Simulation summary

When a V_O–H complex near the a-Al2O3/bixbyite In2O3(001) interface (0.0 Å into the bixbyite In2O3 from interface 1) is calculated with HISS (remark: one site in one model; the passivant doesn't stay bonded at the defect; a nearby site is lower; a lower state of another sort isn't counted; the same calculation in HSE06 missed its lab check), the transition level above valence band of bixbyite In2O3 (+3/+1) is 2.53 eV.